First-principles data

Calculations on AlRh₃ (Pm-3m, No. 221) with DFT-LDA yield a N(E) within ~0.2 eV of EF of 0.936 states/eV per atom and an avg. Fermi velocity vF of 3.324 10⁵ m/s. With DFT-LDA, we obtain for Ni2Zn2Ge (P-3m1) (remark: doubtful: the average over energy may be far from the value at the Fermi level itself, and can even change the other way) a N(E) within ~0.2 eV of EF of 0.439 states/eV per atom. With mBEEF, we obtain for ZrHf₂Se₂Te₄ (P3m1, No. 156) (+1.6% uniaxial strain along [11-20]) a N(E) within ~0.2 eV of EF of 0.146 states/eV per atom. With DFT-LDA, we obtain for InCu₃ (Pm-3m, No. 221) (on the lattice of Ag3In) a N(E) within ~0.2 eV of EF of 0.345 states/eV per atom and an avg. Fermi velocity vF of 10.46 10⁵ m/s. With DFT (PBEsol), we obtain for Pt₂YCa (P4/mmm, No. 123) (+1.5% uniaxial strain along [001], other dimensions held) a N(E) within ~0.2 eV of EF of 0.438 states/eV per atom, a strain energy Es of 1.829 meV atom⁻¹ and an axial stress under uniaxial loading (tensile positive) of 1.828 GPa. With DFT (PBEsol), we obtain for AlNiRuNb (I-4m2, No. 119) (at 4 GPa) a N(E) within ~0.2 eV of EF of 0.647 states/eV per atom and an avg. Fermi velocity vF of 2.352 10⁵ m/s. With HSE06 hybrid DFT, we obtain for ZnCuNiZr (F-43m, No. 216) a N(E) within ~0.2 eV of EF of 0.666 states/eV per atom and an avg. Fermi velocity vF of 4.124 10⁵ m/s. Calculations on Mn2C (I4/mcm) (on the lattice of Mn2B) with DFT-LDA yield a N(E) within ~0.2 eV of EF of 1.356 states/eV per atom, a spin polarization near EF of 6.98 % and a maximum local spin moment of 0.114 Bohr magnetons. Calculations on AlPt₂Co₂ (C2/m, No. 12) with TASK yield a N(E) within ~0.2 eV of EF of 0.627 states/eV per atom, a spin polarization near EF of -52.39 % and a maximum local spin moment of 1.993 Bohr magnetons. Calculations on Zr2Cu2Ag2InAl (P-4m2) with HSE06 hybrid DFT (remark: doubtful: the k-mesh, or the interpolation on it, may be too coarse) yield a N(E) within ~0.2 eV of EF of 0.327 states/eV per atom. With DFT (PBEsol), we obtain for Ta₄CP₂N (P-3m1, No. 164) a N(E) within ~0.2 eV of EF of 0.466 states/eV per atom, an arithmetic mean of the Voigt and Reuss shear moduli of 124.9 GPa, a VRH Young's modulus of 321.0 GPa, an elastic modulus C11 of 360.2 GPa, an elastic modulus C12 of 130.7 GPa and an elastic modulus C13 of 222.7 GPa. Calculations on VC (Cmcm) with WC yield a N(E) within ~0.2 eV of EF of 0.505 states/eV per atom and an avg. Fermi velocity vF of 4.579 10⁵ m/s. Calculations on Cu₃AsTe₄ (I-42m, No. 121) (-2% uniaxial strain along [100]) with r2SCAN meta-GGA yield a N(E) within ~0.2 eV of EF of 0.327 states/eV per atom, a strain energy Es of 1.429 meV atom⁻¹ and an axial stress under uniaxial loading (tensile positive) of -0.841 GPa. Calculations on CrB-type WB (+1.2% uniaxial strain along [010]) with HSE06 hybrid DFT yield a N(E) within ~0.2 eV of EF of 0.332 states/eV per atom, an avg. Fermi velocity vF of 7.677 10⁵ m/s, a strain energy Es of 1.702 meV atom⁻¹ and an axial stress under uniaxial loading (tensile positive) of 4.302 GPa. With DFT-LDA, we obtain for CrAl (Pm-3m) (remark: not the ground state) a N(E) within ~0.2 eV of EF of 0.501 states/eV per atom, an avg. Fermi velocity vF of 3.882 10⁵ m/s, a spin polarization near EF of -29.16 % and a maximum local spin moment of 2.675 Bohr magnetons. Calculations on VZr₂C₃ (Immm, No. 71) (on the lattice of Zr2TiC3) with DFT (PBEsol) yield a N(E) within ~0.2 eV of EF of 0.386 states/eV per atom, an orientationally averaged unscreened plasma frequency of 4.142 eV and an orientation-averaged ρλ product of 13.15 10⁻¹⁶ Ω m². Calculations on Ta₄NbTi (F-43m, No. 216) with HSE06 hybrid DFT yield a N(E) within ~0.2 eV of EF of 1.439 states/eV per atom. With DFT-LDA, we obtain for CsCl-type CuPd (remark: doubtful: the average over energy may be far from the value at the Fermi level itself, and can even change the other way) a N(E) within ~0.2 eV of EF of 0.980 states/eV per atom. With r2SCAN meta-GGA, we obtain for In₃NAs₂ (P3m1, No. 156) (+1.5% uniaxial strain along [0001]) a N(E) within ~0.2 eV of EF of 0.116 states/eV per atom, a strain energy Es of 1.842 meV atom⁻¹ and an axial stress under uniaxial loading (tensile positive) of 1.669 GPa. Calculations on Zn2ScSn (P4/mmm) with DFT-LDA yield a N(E) within ~0.2 eV of EF of 0.287 states/eV per atom and an avg. Fermi velocity vF of 8.143 10⁵ m/s. With DFT-LDA, we obtain for MoW₂Zr₂Ta (Amm2, No. 38) a N(E) within ~0.2 eV of EF of 1.075 states/eV per atom. With r2SCAN meta-GGA, we obtain for Ti3Rh5 (P4/mmm) a N(E) within ~0.2 eV of EF of 0.810 states/eV per atom. With HISS+SOC, we obtain for Zn₂BaGe₂ (I4/mmm, No. 139) a N(E) within ~0.2 eV of EF of 0.110 states/eV per atom. With r2SCAN meta-GGA, we obtain for LaZnGa2 (P4/mmm) a N(E) within ~0.2 eV of EF of 0.410 states/eV per atom, an avg. Fermi velocity vF of 6.487 10⁵ m/s, an orientationally averaged unscreened plasma frequency of 4.836 eV, a Drude ħω_p (ab-plane component) of 4.876 eV, a c-axis Drude plasma frequency of 4.754 eV and an orientation-averaged ρλ product of 15.49 10⁻¹⁶ Ω m². Calculations on Hf₃BN₂ (Immm, No. 71) (-2.25% biaxial strain in the (001) plane, other dimensions held) with r²SCAN+rVV10 yield a N(E) within ~0.2 eV of EF of 0.212 states/eV per atom, a strain energy Es of 25.02 meV atom⁻¹ and a mean in-plane normal stress in the tension-positive convention of -15.32 GPa. Calculations on Al₅RhTi₂ (Cmmm, No. 65) with r2SCAN meta-GGA yield a N(E) within ~0.2 eV of EF of 0.539 states/eV per atom. Calculations on CuAuCa (Imm2, No. 44) with OFR2 yield a N(E) within ~0.2 eV of EF of 0.360 states/eV per atom. Calculations on RuNi5Sn2 (I4/mmm) with DFT-LDA yield a N(E) within ~0.2 eV of EF of 1.338 states/eV per atom and a maximum local spin moment of 0.000 Bohr magnetons. Calculations on ScCa₂C₃ (Immm, No. 71) with rSCAN yield a N(E) within ~0.2 eV of EF of 0.317 states/eV per atom. With r²SCAN+SOC, we obtain for ScAu5Si (P4/mmm) a N(E) within ~0.2 eV of EF of 0.455 states/eV per atom. Calculations on Ta2WV (P4/mmm) with LAK yield a N(E) within ~0.2 eV of EF of 1.218 states/eV per atom and an avg. Fermi velocity vF of 4.690 10⁵ m/s. With BEEF-vdW, we obtain for Fe₂Pt₅Pd (I4/mmm, No. 139) (remark: not the ground state) a N(E) within ~0.2 eV of EF of 1.059 states/eV per atom, a spin polarization near EF of -42.76 % and a maximum local spin moment of 3.269 Bohr magnetons.